Simulation summary

Formula, Case, Functional, Remark, Result
amorphous InGaZnO4 with 6.9 OH per nm², "etch step *Ga + *OH + HF(g) + HF(g) → *Ga-F + HF(g) + H2O(g) (HF turning OH into H2O, with a second HF as the proton's relay, with its F going to Ga), 1.16 nm² cell", r2SCAN+rVV10, "one patch of a glass that a learned potential made; the surface is metastable, as it has a lower form", "r(Ga–F) for the newly formed bond, product 1.75 Å"
(10-10)-oriented GaN with one Ga–OH bond per surface Ga and one N–H bond per surface N, "etch step *Ga + *OH + HF(g) + HF(g) → *Ga-F + HF(g) + H2O(g) (HF turning OH into H2O, with a second HF as the proton's relay), periodic slab with a lateral area of 0.99 nm²", r2SCAN+rVV10, -, length of the new gallium–fluorine bond in the reaction product 1.80 Å